| Crystal | Space group | Theory | Bulk modulus [GPa] |
|---|---|---|---|
| SrCd$_{3}$S$_{4}$ | P4/mmm, No. 123 | PET-OMAD-S (machine-learned potential) | 64 |
| PtNiS$_{4}$ | C2/m, No. 12 | rVV10 | 58 |